Simulation summary

At the G₀W₀@r2SCAN level, K3V3O8 (P-3m1) (start: r²SCAN) shows a G0W0 quasiparticle band gap (r2SCAN starting point) of 1.79 eV, a minimum spin-conserving direct band gap (r2SCAN+G0W0) of 1.80 eV, a CBM spin splitting (G0W0, r²SCAN starting point) of 0.00 eV and a spin splitting ΔE$_{VBM}$ (G₀W₀/r²SCAN) of 0.00 eV.